Simulation summary

AlSb3O6 [#36] by r2SCAN+rVV10 → mass per unit volume 5.36 g/cm^3, energy above the convex hull of competing phases 174 meV per atom, energy of cohesion 4.68 eV per atom
Ti2MoAu [#225] by DFT-r2SCAN → mass per unit volume 10.09 g/cm^3, energy above the convex hull of competing phases 77 meV per atom, energy of cohesion 4.90 eV per atom, total DOS at the Fermi energy 0.98 per eV per atom
Li7W5O16 [P1] by r2SCAN+U → mass per unit volume 6.79 g/cm^3, energy above the convex hull of competing phases 99 meV per atom
Li24Mn3SnCl32 [#139] by r2SCAN+U → mass per unit volume 2.37 g/cm^3, energy above the convex hull of competing phases 18 meV per atom